Computed values

- Ag2TlAlS4 (I-4), lead incorporated on the silver sublattice (site 1 of 2), 1 in every 8 substituted: DFT (PBEsol) energy of substitution 0.43 eV
- BaZn6Si2 (P4/mmm), Ag substituting for Zn (12-fold site), 1 in 24: HSE06 hybrid DFT energy of substitution -0.51 eV
- Pd7In (Fm-3m), mercury incorporated on the indium sublattice, 1 in every 4 substituted: SevenNet-l3i5 (machine-learned potential) energy of substitution 1.46 eV
- beta-BaV2P4O14, fluorine incorporated on the oxygen sublattice (site 5 of 7), 1 in every 28 substituted: DFT-LDA (remark: doubtful: it includes the strain energy of another functional's geometry) energy of substitution 1.34 eV
- HfRhGe (P31m), Zn substituting for Ge (next to 3 Hf and 6 Rh), 1 in 9: DFT (PBEsol) energy of substitution 0.73 eV
- chalcopyrite zinc silicon phosphide, rhodium incorporated on the zinc sublattice, 1 in every 8 substituted: DFT (PBEsol) energy of substitution 0.77 eV
- CsHF (C2/m), chlorine incorporated on the fluorine sublattice, 1 in every 8 substituted: HSE06 hybrid DFT energy of substitution 1.46 eV
- Ti3Se4 (P63/m), aluminum incorporated on the titanium sublattice, 1 in every 12 substituted: DFT (PBEsol) energy of substitution 2.07 eV
- La6AgGa (C2/m), copper incorporated on the silver sublattice, 1 in every 4 substituted: HSE06 hybrid DFT energy of substitution 0.18 eV
- rock-salt HfC (Fm-3m), Re substituting for Hf, 1 in 16: MACE-MPA-0 (machine-learned potential) energy of substitution 2.89 eV
- silver gallium oxide (Pna21), cadmium incorporated on the gallium sublattice, 1 in every 8 substituted: DFT (PBEsol) (remark: doubtful) energy of substitution 3.39 eV
- Sc3Al2N5 (R-3m), sulfur incorporated on the nitrogen sublattice (site 3 of 3), 1 in every 20 substituted: TPSS (remark: doubtful: it includes the strain energy of another functional's geometry) energy of substitution 2.00 eV
- ScIrGa (Pnma), germanium incorporated on the gallium sublattice, 1 in every 8 substituted: DFT (PBEsol) energy of substitution -0.19 eV
- Pb8Se5Te3 (C2/m), antimony incorporated on the tellurium sublattice (site 1 of 2), 1 in every 9 substituted: r2SCAN+rVV10 energy of substitution 1.62 eV
- MgCd2Zn2O5 (Cm), mercury incorporated on the zinc sublattice (site 2 of 2), 1 in every 6 substituted: DFT (PBEsol) energy of substitution 2.51 eV
- gadolinium tetraboride (P4/mbm), gallium incorporated on the boron sublattice (site 3 of 3), 1 in every 32 substituted: HSE06 hybrid DFT (remark: doubtful: it includes the strain energy of another functional's geometry) energy of substitution 3.16 eV
- TiIrCoAl (F-43m), nickel incorporated on the iridium sublattice, 1 in every 8 substituted: r2SCAN meta-GGA energy of substitution 1.19 eV
- NiWO4 (P2/c), Bi substituting for Ni, 1 in 4: HSE06 hybrid DFT (remark: not the ground state) energy of substitution 3.23 eV
- Cu3Sn (P63/mmc), hafnium incorporated on the copper sublattice, 1 in every 18 substituted: WC (remark: doubtful: it includes the strain energy of another functional's geometry) energy of substitution 0.31 eV
- gahnite (zinc aluminate), selenium incorporated on the oxygen sublattice, 1 in every 16 substituted: HSE06 hybrid DFT energy of substitution 6.37 eV
- B5N3As2 (Cm), antimony incorporated on the arsenic sublattice (site 1 of 2), 1 in every 6 substituted: OFR2 (remark: doubtful: it includes the strain energy of another functional's geometry) energy of substitution 2.99 eV
- Ti2VO6 (C222), Cr substituting for V, 1 in 4: HSE06 hybrid DFT energy of substitution 2.29 eV
- Mg3HgSe4 (P-43m), arsenic incorporated on the selenium sublattice, 1 in every 16 substituted: SG4 (remark: doubtful: it includes the strain energy of another functional's geometry) energy of substitution 2.63 eV
- Y4Cu2ZnGa (R-3m), Pb substituting for Ga, 1 in 4: DFT-LDA (remark: doubtful: it includes the strain energy of another functional's geometry) energy of substitution 0.13 eV